| compound | symmetry | functional | remark | ΔE_f [eV/atom] |
|---|---|---|---|---|
| Nb₄W | I4/m, no. 87 | HSE06 hybrid DFT | - | -0.01 |
| PtPd₃Te₂Se₆ | P1, no. 1 | GGA-PBEsol | - | -0.36 |
| Hf3NbCN3 | Amm2 | r2SCAN meta-GGA | doubtful: two programs disagree under PBEsol | -1.57 |
| Zr₄PbCdC₂ | P6̄m2, no. 187 | MS-B86bl | - | -0.70 |
| Mg₅Pd₄Co | P4/mmm, no. 123 | TPSS | doubtful: it includes the strain energy of another functional's geometry | -0.48 |
| InB₃AsSb₃ | Pmm2, no. 25 | r2SCAN meta-GGA | - | 0.30 |
| C₄H₁₀N₄O₂ | P2₁/c, no. 14 | r2SCAN+D3(BJ)-ATM | - | -0.25 |
| FeNiSb | P6̄2m, no. 189 | MS-PBEl | not the ground state | 0.06 |
| VMo₅Sn₂ | P4̄m2, no. 115 | GGA-PBEsol | - | -0.04 |
| PtTiMoS₆ | P3m1, no. 156 | rev-vdW-DF2 | - | -0.87 |
| C2HgN2Se2 | P21/c | vdW-DF3-opt2 | - | 0.40 |
| VW₃ | Immm, no. 71 | GGA-PBEsol | - | -0.08 |